Computed values

- α-cristobalite SiO2(101) with 4.9 single silanols per nm², Mn atom (in C5H5Mn; bonded to 5 C, and to 2 O of the surface) of the adsorbed product of the step O-H* + MnCp2 → O-Mn(C5H5)* + CpH, coverage 0.61 per nm²: HSE06 ΔSCF on r²SCAN+rVV10 geometries (remark: not checked against measurements; the product may have lower forms; less sure, as electrons probably drifted into a level that the hole pulls down; about the mean of a spin-split line; less sure for a transition metal in a compound) core-level Mn 2p3/2 binding-energy shift (relative to Mn bonded to 8 C in gaseous Mn(MeCp)(CO)3) 0.52 eV